Computed values

CaLaPtSi3 in Fmmm
functional: r2SCAN
mean imaginary part of the interband dielectric function from 800 to 2500 nm: 23

LaZr2Si4 in Immm
functional: r2SCAN
ρλ along the worst axis: 24.6 ×10⁻¹⁶ Ω m²

Pt₄Sr₂LiSi₃ in P-4m2
functional: r2SCAN
average net Bader charge per Li atom: 0.85 e
average net Bader charge per Sr atom: 1.41 e
average net Bader charge per Pt atom: -1.44 e
average net Bader charge per Si atom: 0.70 e

Bi₂TiY₆ in P-62m
functional: r2SCAN+rVV10
ρλ along the worst axis: 64.2 ×10⁻¹⁶ Ω m²
current spin polarization: 12 %

AuSCl₃ in C2/c
functional: r2SCAN+rVV10
S–S nearest-neighbor distance: 1.94 Å
closest S–Cl contact distance: 2.09 Å
closest Au–Cl contact distance: 2.29 Å

DyCd2 in P6/mmm
functional: r2SCAN
electric field gradient Vzz at Cd: 13.5 ×10²¹ V/m²
quadrupole asymmetry parameter for cadmium: 0.00

K₅HF₄ in R-3m
functional: r2SCAN shifted to the HSE06 gap
photon energy hν at the 1 per micron onset of direct absorption: 5.82 eV
calculated absorption edge offset above Eg: 1.17 eV
photon energy hν at the 10 per micron onset of direct absorption: 5.99 eV
direct absorption coefficient at 589 nm: 0.00 per μm
η_max of an ideal 0.5 μm thick solar cell (direct transitions only): 0.0 %

CuCaSrGeSi₂ in Fmmm
functional: r2SCAN
interband part of Im ε(ω) at a photon energy of 3 eV: 13
interband part of Im ε(ω) at a photon energy of 5 eV: 6.7

ScHgTlBr₆ in P312
functional: r2SCAN+rVV10
mn* parallel to the (001) plane: 0.87 mₑ
electron effective mass along c: 7.8 mₑ

ordered KBr₀.₂Cl₀.₈ in C2/m
functional: r2SCAN+rVV10
electric field gradient Vzz at Br: 0.96 ×10²¹ V/m²
quadrupole asymmetry parameter for bromine: 0.80
magnitude of e²qQ/h at the Br site: 7.16 MHz
position of the highest-frequency peak in the bromine NQR spectrum: 3.94 MHz

ZrRu₂Si in Fm-3m
functional: r2SCAN shifted to the HSE06 gap
direct absorption coefficient at 589 nm: 35 per μm
η_max of an ideal 0.5 μm thick solar cell (direct transitions only): 28.0 %

CeCr(AsO4)2 in P-3
functional: r2SCAN+U shifted to the HSE06 gap
photon energy hν at the 1 per micron onset of direct absorption: 5.66 eV
calculated absorption edge offset above Eg: 0.87 eV
photon energy hν at the 10 per micron onset of direct absorption: 7.30 eV
direct absorption coefficient at 589 nm: 0.00 per μm
η_max of an ideal 0.5 μm thick solar cell (direct transitions only): 0.0 %